Calculated properties

We ran r²SCAN+rVV10 on the reaction SiMe2(tBu)(NMe2) → C8H20NSi* + H* (by C-H scission, with the H going to the surface's N; SiMe2(tBu)(NMe2) = (tert-butyl)(dimethylamino)dimethylsilane) on TiN (100), bare (1.16 nm² of surface per supercell) and found that its newly formed H-N bond length in the product is 1.03 angstrom.